DFT results

| Formula | Symmetry | System | Theory | Remark | Result |
|---|---|---|---|---|---|
| MoPd$_{5}$ | No. 189 | (10-10) surface, 4.1 Å film | N12 | doubtful: it includes the strain energy of another functional's geometry | γ$_{surf}$ 2.0 J m-2 |
| Pt$_{2}$S$_{3}$Se | - | neutral S-on-Se antisite defect (S$_{Se}$) in a sheet, 36-atom cell, from the pure elements | PET-MAD-S 1.6 (machine-learned potential) | - | formation energy -0.1 eV |
| SrCuGa$_{2}$Al | No. 119 | Cd substitutional on Ga (Cd$_{Ga}$), 1 in 10 | PET-MAD-S 1.6 (machine-learned potential) | - | energy of substitution 0.6 eV |
| BaO$_{6}$Br$_{2}$ | No. 15 | neutral Ba vacancy (V$_{Ba}$), 36-atom cell, from the pure elements | GGA-PBEsol | - | formation energy 11.6 eV |
| Mo$_{2}$VSe$_{2}$Te$_{4}$ | No. 156 | Bi substitutional on Se (Bi$_{Se}$) (site 1 of 2), 1 in 8 | PBEsol+DMFT | doubtful: differences from other cells or methods may come from unequal k-meshes, smearings or other settings | largest long-lived d-shell local moment in the paramagnetic state 0.935 μ_B; largest instantaneous d-shell magnetic moment 2.051 μ_B |
| TiWNi$_{2}$Si$_{2}$ | No. 11 | Cu substitutional on Ni (Cu$_{Ni}$) (site 2 of 2), 1 in 8 | optB86b-vdW | doubtful: it includes the strain energy of another functional's geometry | energy of substitution 1.0 eV |
| Zr2NiIr3 | R-3m | - | GGA-PBEsol | - | density of states N(E) averaged over approximately E$_{F}$ ± 0.4 eV 0.973 states/eV per atom |
| LaPd$_{4}$Sn$_{2}$ | No. 136 | (001) surface, 10.6 Å film | GGA-PBEsol | - | vacuum work function 4.2 eV |
| NbIr3 | Pm-3m | Pb substituting for Ir, 1 in 24 | LDA | - | density of states N(E) averaged over approximately E$_{F}$ ± 0.4 eV 0.448 states/eV per atom |
| Rh3Pd | P4/mmm | - | mBEEF | - | density of states N(E) averaged over approximately E$_{F}$ ± 0.4 eV 1.372 states/eV per atom |
| FeCu$_{8}$ | No. 139 | (001) surface, 5.3 Å film | GGA-PBEsol | not the ground state | net magnetization 0.3 Bohr magnetons per atom |
| AgSn$_{4}$Se$_{5}$ | No. 87 | (100) surface, 9.2 Å film | HSE | - | calculated band gap 0.0 eV |